Simulation summary

Formula & Space group & Theory & Average volume per atom [Å3/atom] \\
\hline
Zn$_{2}$CdTe$_{3}$ & #156 & DFT (LDA) & 29.0 \\
Al$_{2}$ScN$_{3}$ & #8 & DFT-PBE & 11.9 \\